livingstonite HgSb<sub>4</sub>S<sub>8</sub> | r2SCAN+rVV10 | average partial charge on mercury by Bader partitioning: 0.56 e | average partial charge on antimony by Bader partitioning: 1.29 e | average partial charge on sulfur by Bader partitioning: -0.71 e
Ti<sub>3</sub>Fe<sub>2</sub>Ni (P4/mmm, #123) | r2SCAN | mean Bader atomic volume of titanium: 10.0 Å³ | mean Bader atomic volume of iron: 16.5 Å³ | mean Bader atomic volume of nickel: 16.7 Å³
FeNbTe<sub>2</sub> (P2<sub>1</sub>/c, #14) | r2SCAN+rVV10 | total solar absorptance of an opaque surface: 58 % | visible light transmittance of a 10 nm film: 32 % | width of the photon-energy range with hyperbolic dispersion: 0.00 eV | average interband dielectric loss factor ε″ over the 800–2500 nm band: 16
Ca<sub>2</sub>RhZn (P2<sub>1</sub>/m, #11) | r2SCAN | CIE 1976 lightness: 78 | CIELAB a*: 2 | b*: 1 | colour coordinate C* (CIELAB): 2
TiV<sub>2</sub>Pt<sub>9</sub> (P4/mmm, #123) | r2SCAN | free-carrier plasma frequency: 3.37 eV | rms band velocity at the Fermi level: 3.17 ×10⁵ m/s | λ × ρ<sub>0</sub>: 15.8 ×10⁻¹⁶ Ω m² | lowest plasma frequency ω<sub>p</sub>: 2.81 eV | maximum Drude plasma frequency: 3.61 eV | product of bulk resistivity and mean free path (ρ<sub>0λ</sub>) along the optimal axis: 13.9 ×10⁻¹⁶ Ω m²
Li8Co5Fe3O16 (P2/m) | r2SCAN+U | atomic volume: 8.5 Å³/atom
SrAuZnGa<sub>2</sub> (I-4m2, #119) | r2SCAN | average partial charge on strontium by Bader partitioning: 1.40 e | average partial charge on gold by Bader partitioning: -1.04 e | average partial charge on zinc by Bader partitioning: -0.06 e | average partial charge on gallium by Bader partitioning: -0.15 e
YFeIrGe<sub>2</sub> (I-4m2, #119) | r2SCAN | E<sub>form</sub>: -0.62 eV/atom
Co<sub>8</sub>Ir (I4/mmm, #139) | r2SCAN | density of states at the Fermi energy including spin-orbit interaction: 0.72 per eV per atom | spin-orbit-corrected cohesive energy E<sub>coh</sub>: 4.81 eV/atom
MnSn<sub>5</sub>Br<sub>12</sub> (C2/m, #12) | r2SCAN+U+rVV10 | Θ<sub>CW</sub>: -1.5 K
CuFe<sub>2</sub>O<sub>4</sub> (P4<sub>1</sub>22, #91) | r2SCAN+U shifted to the HSE06 gap | n<sub>∞</sub>: 2.15 | ion-clamped dielectric constant: 4.63 | real part of the complex refractive index at 589 nm: 2.22 | optical birefringence (λ → ∞): 0.142 | birefringence (λ = 589 nm): 0.160 | V<sub>d</sub>: 22
Ba<sub>3</sub>SrGa<sub>3</sub> (P6<sub>3</sub>/mmc, #194) | r2SCAN | bulk resistivity times mean free path along the axis where the product is largest: 40.1 ×10⁻¹⁶ Ω m²
Ca3Zn2Ge2 (C2/m) | r2SCAN | ε<sub>2</sub> at 0.5 eV excluding the intraband (Drude) term: 16 | ε<sub>2</sub> at 0.75 eV excluding the intraband (Drude) term: 11 | ε<sub>2</sub> at 1 eV excluding the intraband (Drude) term: 13 | ε<sub>2</sub> at 1.25 eV excluding the intraband (Drude) term: 12 | ε<sub>2</sub> at 1.5 eV excluding the intraband (Drude) term: 11 | ε<sub>2</sub> at 2 eV excluding the intraband (Drude) term: 20
delta-Ti3Hg (Pm-3m) | r2SCAN | Ti spin moment magnitude (with SOC): 1.14 Bohr magnetons | spin contribution to the total magnetic moment with SOC: 4.15 μB per formula unit
CoSn2O5 (Cmcm) | r2SCAN+U | atomic volume: 13.1 Å³/atom
Sc<sub>10</sub>Ga<sub>3</sub>Te<sub>3</sub> (P-62m, #189) | r2SCAN | modulus of rigidity: 50.8 GPa | modulus of elasticity in tension: 125 GPa | Poisson's ratio ν: 0.23 | mass density: 4.99 g/cm^3 | K: 77.9 GPa | universal anisotropy index (5G_V/G<sub>R</sub> + K<sub>V</sub>/K<sub>R</sub> − 6): 0.05
RbIn<sub>2</sub>CrF<sub>6</sub> (Pnnm, #58) | r2SCAN+U | hole effective mass along [100]: 3.0 m_0 | hole effective mass along the c axis: 6.4 m_0 | effective hole mass parallel to b: 7.7 m_0
Cs2ZrBi2 (Ibam) | r2SCAN+rVV10 | energy spacing of the two uppermost valence bands: 0.69 eV
Sr<sub>2</sub>GdBiO<sub>6</sub> (P2<sub>1</sub>/c, #14) | r2SCAN shifted to the HSE06 gap | photon energy at which the direct absorption coefficient reaches 1 μm⁻¹: 4.02 eV | calculated absorption edge offset above E<sub>g</sub>: 0.43 eV | photon energy at which the direct absorption coefficient reaches 10 μm⁻¹: 4.25 eV | α<sub>dir</sub>(589 nm): 0.00 per μm | ideal solar conversion efficiency of a 0.5 micron thick PV cell without phonon-assisted absorption: 0.0 %
C<sub>10</sub>H<sub>18</sub>Cl<sub>2</sub>O<sub>2</sub> (P2<sub>1</sub>, #4) | r2SCAN+rVV10 | m<sub>e</sub>*[100]: 1.9 m_0 | m<sub>e</sub>* along b: 3.4 m_0
Th<sub>3</sub>Co<sub>3</sub>Sb<sub>4</sub> (I-43d, #220) | r2SCAN | total magnetic moment per atom: 0.30 Bohr magnetons per atom
Rb<sub>2</sub>NaAmCl<sub>6</sub> (C2/m, #12) | r2SCAN+rVV10 | energy above the convex hull: 38 meV/atom | cohesive energy: 3.65 eV/atom | mass density: 3.61 g/cm^3 | formation energy with SOC: -2.340 eV/atom
Ta<sub>2</sub>Nb<sub>3</sub>Al (Cmmm, #65) | r2SCAN | principal EFG component V<sub>zz</sub> at the Ta site: 5.56 ×10²¹ V/m² | asymmetry parameter η of the Ta EFG tensor: 0.72 | Ta quadrupolar coupling magnitude: 426 MHz | highest zero-field quadrupole resonance frequency of the Ta nuclei: 86.3 MHz | principal EFG component V<sub>zz</sub> at the Al site: 0.58 ×10²¹ V/m² | asymmetry parameter η of the Al EFG tensor: 0.83
SrLa2YSe4 (P2/m) | r2SCAN+rVV10 | modulus of rigidity: 38.1 GPa | modulus of elasticity in tension: 96.8 GPa | Poisson's ratio ν: 0.27 | mass density: 5.86 g/cm^3 | K: 70.0 GPa | universal anisotropy index (5G_V/G<sub>R</sub> + K<sub>V</sub>/K<sub>R</sub> − 6): 2.2